Computed values

Calculations on Sn (Pm-3m) with GFN1-xTB (tight binding) yield a c11 of 269.0 GPa, a c12 of 1.49 GPa and a c44 of -0.67 GPa.
With PBE, we obtain for NbMg (#221) (remark: doubtful: the cell is unstable against strain in DFT) a c11 of 40.54 GPa, a c12 of 124.9 GPa and a c44 of 65.85 GPa.
With LDA, we obtain for LaAl6 (Pm-3m) (remark: doubtful: the cell is unstable against strain in DFT) a c11 of 96.39 GPa, a c12 of 13.06 GPa and a c44 of -23.68 GPa.
With SevenNet-l3i5 (machine-learned potential), we obtain for CoCdSi2As2 (R3m) a c11 of 136.5 GPa, a c12 of 102.8 GPa, a c13 of 58.42 GPa, a c33 of 85.47 GPa and a c44 of -1.00 GPa.
Calculations on cuprite-type Ag2O with PBE (remark: doubtful) yield a c11 of 70.62 GPa, a c12 of 68.29 GPa and a c44 of 0.12 GPa.
Calculations on MgIrP2 (#160) with SevenNet-l3i5 (machine-learned potential) yield a c11 of 82.38 GPa, a c12 of 89.19 GPa, a c13 of 78.59 GPa, a c33 of 103.3 GPa and a c44 of -14.04 GPa.
With PET-MAD-S 1.6 (machine-learned potential), we obtain for Zr2P2S (#194) (remark: doubtful: it relaxed to a cell whose proportions differ from the given one's by over 8%) a c11 of 70.15 GPa, a c12 of 134.0 GPa, a c13 of 65.55 GPa, a c33 of 117.2 GPa and a c44 of 6.95 GPa.
With PBE, we obtain for KLiNb2O6 (R3) (remark: doubtful: the cell is unstable against strain in DFT) a c11 of 147.9 GPa, a c12 of 40.02 GPa, a c13 of 26.43 GPa, a c33 of 163.2 GPa and a c44 of -47.09 GPa.
Calculations on Be3In (P-6m2) with PET-OMAD-S (machine-learned potential) (remark: doubtful: the cell is unstable against strain in DFT) yield a c11 of 92.61 GPa, a c12 of 107.2 GPa, a c13 of 51.12 GPa, a c33 of 122.8 GPa and a c44 of -47.81 GPa.
Calculations on rock-salt VO (Fm-3m) with r2SCAN+rVV10 (remark: doubtful: the cell is unstable against strain in DFT) yield a c11 of 591.5 GPa, a c12 of 112.6 GPa and a c44 of -102.5 GPa.
With r²SCAN, we obtain for KNbSe3 (#160) (remark: doubtful: the cell is unstable against strain in DFT) a c11 of 69.56 GPa, a c12 of 34.67 GPa, a c13 of 22.92 GPa, a c33 of 57.50 GPa and a c44 of -7.05 GPa.
Calculations on PbGeCS (#156) with PBE+D3 yield a c11 of 186.4 GPa, a c12 of 43.79 GPa, a c13 of 8.43 GPa, a c33 of 32.01 GPa and a c44 of -10.05 GPa.